At the r2SCAN meta-GGA level, AuAsO4 (space group C2/c) shows a 2p orbital population per O atom (occupied states) of 4.9 and an occupied O 2p band centre relative to the VBM of -3.03 eV.

According to r2SCAN meta-GGA, CoNiCuGa (space group F-43m) has a 4s orbital population per Ga atom (occupied states) of 1.3, a mean energy of the filled gallium 4s states measured from the Fermi level of -7.61 eV, a 4p orbital population per Ga atom (occupied states) of 2.8 and a mean energy of the filled gallium 4p states measured from the Fermi level of -4.09 eV.